Computed values

Crystal, Space group, System, Method, Result
In4Ga2TeSe5, Cm, "sheet, 1 layer", optB88-vdW, calculated smallest direct gap 1.093 eV
InGa3AlP5 (indium gallium aluminum phosphide), #160, -, r2SCAN, lattice constant a 3.919 Å; lattice constant c 48.19 Å; density 3.931 g/cm³; mean distance to the nearest neighbour 2.376 Å; shortest distance between two atoms 2.353 Å